First-principles data

non-crystalline InGaZnO<sub>4</sub> carrying 6.9 OH per nm² of surface, C atom (in C4H12N2Sn; bonded to 3 H and N; one of 4 alike) of the adsorbed product of the step O-H* + O-Sn(NMe2)3* → (O)2Sn(NMe2)2* + HNMe2 (earlier: Sn(NMe2)4 binds at O-H and loses NMe2 as HNMe2), at a coverage of 0.86/nm² by r2SCAN on r2SCAN+rVV10 geometries (remark: one small patch, and a learned potential made the glass; the surface is metastable, as it has a lower form; the product may have lower forms) => Bader atomic charge q(C) in the electronic ground state 0.43 e, net Bader charge of the core-ionized carbon atom, core-hole charge included -0.74 e, increase in the adsorbate's Bader electron population with the core hole (an overestimate of the charge transfer) 0.14, spread of the C 1s initial-state shifts across like atoms (highest minus lowest) 0.12 eV
amorphous SiO2 with 4.1 OH per nm², band of the symmetric Si-Cl stretch of Cl bonded to Si (the higher in wavenumber of 2 such; one mode per cell) at the reacting site after the step O-H* + Si2Cl6 → O-Si(SiCl3)Cl2* + HCl (SiCl3 = trichlorosilyl), 1.5 nm² cell by rev-vdW-DF2 (remark: not checked against measurements; one small patch, and a learned potential made the glass; the product may have lower forms; less sure, as it couples to atoms that were held) => infrared band strength per cell for out-of-plane polarisation 23 km/mol